DFT results

[r2SCAN+rVV10] pristine monoclinic HfO2(-111), surface O atom (bonded to 3 Hf, and to Sn of the adsorbate; 0.5 Å below the adsorbate-free surface's top heavy atom) beside the adsorbed product of the step Sn(NMe2)4 → Sn(NMe2)3* + NMe2*, adsorbed at a surface density of 0.76 × 10¹⁴ per cm² (remark: the product may have lower forms): minimum bond distance r_min(O–Hf) = 2.22 Å, largest bond length d(O–Hf) = 2.31 Å, O–Sn bond length to the adsorbate = 2.40 Å